DFT results

* amorphous In-Ga-Zn oxide (In:Ga:Zn = 2:2:1), Ga atom (neighbours O at 1.87, 1.88, 1.88 and 1.88 Å; H at 1.92 Å; nearest metal Zn at 3.02 Å; 1.92 Å from the defect) at interstitial H (charge 0; as H on metal; nearest metals Zn at 1.7 Å, Ga at 1.9 Å, In at 2.9 Å, Ga at 3.1 Å and In at 3.1 Å): HSE06 on r²SCAN geometries (remark: a learned potential made the glass; the structure isn't a minimum in HSE06; this method's Ga and In couplings were 30 to 70% too small in two measured radicals; the isotropic part lacks core polarization; this form is never the stable one in HSE06) isotropic ⁶⁹Ga hyperfine coupling -123 MHz, principal ⁶⁹Ga hyperfine value (smallest in size) -110 MHz, principal ⁶⁹Ga hyperfine value (middle in size) -128 MHz, principal ⁶⁹Ga hyperfine value (largest in size) -132 MHz